Calculated properties

LDA run on Cu2GaInO4 (space group C2/m) (remark: doubtful) finished: hole conductivity effective mass (directional harmonic mean) = 3.202 m0
PBEsol run on O9Pb2SrTi3 (space group Amm2) finished: hole conductivity effective mass (directional harmonic mean) = 0.701 m0
PBEsol run on ScGa2AlO6 (space group R3) finished: hole conductivity effective mass (directional harmonic mean) = 2.173 m0
PW91 run on SnSiO4 (space group I-4), on the lattice of GeSiO4 (remark: doubtful) finished: hole conductivity effective mass (directional harmonic mean) = 3.466 m0
PBE run on Ag3K2Na3Se4 (space group Cm), (001) biaxial strain, ε = -1% (remark: doubtful) finished: hole conductivity effective mass (directional harmonic mean) = 0.863 m0
PBE+D3 run on In2GaAlO6 (space group R3) finished: hole conductivity effective mass (directional harmonic mean) = 1.950 m0
revPBE run on Br3Cs2F3Pb2 (space group Pmm2) finished: hole conductivity effective mass (directional harmonic mean) = 0.842 m0
PBEsol run on K4O4Sn (space group P-1), (001) biaxial strain, ε = -0.5% (remark: doubtful) finished: hole conductivity effective mass (directional harmonic mean) = 4.118 m0
PBEsol+D3(BJ) run on ordered In0.8Al0.2P (space group Cm), [010] axis strained uniaxially by -0.75% finished: hole conductivity effective mass (directional harmonic mean) = 0.190 m0
GFN1-xTB (tight binding) run on beta-N4Si3, (11-20) biaxial strain, ε = +0.75% finished: hole conductivity effective mass (directional harmonic mean) = 1.696 m0, strain energy per atom = 1.367 meV atom⁻¹, avg. in-plane stress (+ = tension) = 2.558 GPa
PBEsol run on Y2Sc2InN5 (space group R3m) finished: hole conductivity effective mass (directional harmonic mean) = 0.414 m0
r2SCAN run on AlGaHfMoO8 (space group Cm), +2.4% biaxial strain in the (010) plane (remark: doubtful) finished: hole conductivity effective mass (directional harmonic mean) = 5.972 m0